gaseous RuO(CH3N(CH3)NH)F3 / r2SCAN-D4//ωB97X-D3(BJ) (remark: spin-contaminated) / triplet energy relative to the singlet state 37.1 kJ/mol
gaseous Mo(NHSi(NH2)3)(N(CH3)2)3 / ωB97M-V//ωB97X-D3(BJ) (remark: a ground state's spin is unsure) / triplet energy relative to the singlet state 7.3 kJ/mol
gaseous Pt(NH2)3F3 / ωB97M-V//ωB97X-D3(BJ) (remark: spin-contaminated) / triplet energy relative to the singlet state 9.9 kJ/mol